Computed values

crystal	symmetry	system	functional	remark	result
PdAu	R-3m	(10-10) plane strained biaxially by -1.5%, remaining dimensions unchanged	PBEsol	-	density of states N(E) averaged over approximately EF ± 0.2 eV 0.641 states/eV per atom; average vF 5.190 10⁵ m/s; strain energy 10.03 meV atom⁻¹; average in-plane stress (σxx + σyy)/2 (tensile > 0) -7.055 GPa
In3NPAs	P3m1	-	revPBE	-	density of states N(E) averaged over approximately EF ± 0.2 eV 0.129 states/eV per atom; Hill-averaged shear modulus GH 25.04 GPa; Young's modulus E in the Hill approximation 65.65 GPa; elastic tensor component C11 91.45 GPa; elastic tensor component C12 42.06 GPa; elastic tensor component C13 34.56 GPa
Ti2PSn	P6_3/mmc	-	PBEsol	-	density of states N(E) averaged over approximately EF ± 0.2 eV 0.788 states/eV per atom
molybdenum phosphide	Fm-3m	-	PBEsol	-	density of states N(E) averaged over approximately EF ± 0.2 eV 1.204 states/eV per atom; average vF 3.832 10⁵ m/s; energy per atom referenced to the WC-type structure 693.1 meV atom⁻¹
Mg2Co3Cu3C2	P-4m2	-	r²SCAN	-	density of states N(E) averaged over approximately EF ± 0.2 eV 0.541 states/eV per atom
Co3NiGeSi3	R3	-	PBE	-	density of states N(E) averaged over approximately EF ± 0.2 eV 0.399 states/eV per atom
Ba2AlVSe6	P4/mmm	-	PBE	-	density of states N(E) averaged over approximately EF ± 0.2 eV 0.745 states/eV per atom; spin polarization P close to the Fermi level 49.48 %
Ca6SiGeN2	Fm-3m	-	LDA	-	density of states N(E) averaged over approximately EF ± 0.2 eV 0.796 states/eV per atom; Hill-averaged shear modulus GH 44.28 GPa; Young's modulus E in the Hill approximation 109.0 GPa; elastic tensor component C11 123.0 GPa; elastic tensor component C12 39.80 GPa; elastic tensor component C44 46.14 GPa
VTi3Si2Ge2	Pm	-	PBEsol	-	density of states N(E) averaged over approximately EF ± 0.2 eV 0.527 states/eV per atom
NiCu2	I4/mmm	(001) plane strained biaxially by +0.8%	PBE	doubtful	density of states N(E) averaged over approximately EF ± 0.2 eV 0.669 states/eV per atom
LiPd	P-6m2	(10-10) plane strained biaxially by +3%	PBEsol	-	density of states N(E) averaged over approximately EF ± 0.2 eV 0.345 states/eV per atom; average vF 7.297 10⁵ m/s; strain energy 10.61 meV atom⁻¹; average in-plane stress (σxx + σyy)/2 (tensile > 0) 4.151 GPa
LiBSTe	Pmm2	-	PBE+D4	-	density of states N(E) averaged over approximately EF ± 0.2 eV 0.167 states/eV per atom; average vF 9.763 10⁵ m/s
RbBiO3	Pm-3m	-2.4% [110] uniaxial strain, lateral dimensions fixed	PBE	doubtful	density of states N(E) averaged over approximately EF ± 0.2 eV 0.513 states/eV per atom
Pt3PdGeSi3	Pm	(100) plane strained biaxially by -0.5%	TPSS	-	density of states N(E) averaged over approximately EF ± 0.2 eV 0.250 states/eV per atom
Nb2CO	R-3m	-	LDA	-	density of states N(E) averaged over approximately EF ± 0.2 eV 0.300 states/eV per atom; average vF 7.212 10⁵ m/s
MoRh3	Pm-3m	in the unit cell of NbRh3	r²SCAN	-	density of states N(E) averaged over approximately EF ± 0.2 eV 0.925 states/eV per atom; average vF 3.842 10⁵ m/s; Hill-averaged shear modulus GH 145.2 GPa; Young's modulus E in the Hill approximation 366.0 GPa; elastic tensor component C11 408.1 GPa; elastic tensor component C12 178.2 GPa
SnSi3	C2	-	PBE	-	density of states N(E) averaged over approximately EF ± 0.2 eV 0.197 states/eV per atom
TaNbC2	R-3m	+0.75% uniaxial strain parallel to [0001]	PBEsol	-	density of states N(E) averaged over approximately EF ± 0.2 eV 0.336 states/eV per atom; average vF 7.513 10⁵ m/s; strain energy 0.855 meV atom⁻¹; stress along the uniaxial loading direction (positive for tension) 3.360 GPa
BaLaZr2O6	Fm-3m	-	LDA	doubtful	density of states N(E) averaged over approximately EF ± 0.2 eV 0.385 states/eV per atom
PtNiSi	F-43m	20 GPa	AM05	-	density of states N(E) averaged over approximately EF ± 0.2 eV 0.535 states/eV per atom; average vF 7.349 10⁵ m/s
Sn2Pb3Si3	P3m1	-	LDA+SOC	-	density of states N(E) averaged over approximately EF ± 0.2 eV 0.168 states/eV per atom
δ-titanium nitride	-	-	PBE	-	density of states N(E) averaged over approximately EF ± 0.2 eV 0.426 states/eV per atom; average vF 6.994 10⁵ m/s
Hf3TiN4	Pm-3m	-1.5% biaxial strain in the (001) plane	r²SCAN	-	density of states N(E) averaged over approximately EF ± 0.2 eV 0.360 states/eV per atom; strain energy 11.18 meV atom⁻¹; average in-plane stress (σxx + σyy)/2 (tensile > 0) -11.06 GPa
CoNiAs2	P-3m1	-2.4% uniaxial strain parallel to [11-20]	PW91	-	density of states N(E) averaged over approximately EF ± 0.2 eV 0.673 states/eV per atom; average vF 4.321 10⁵ m/s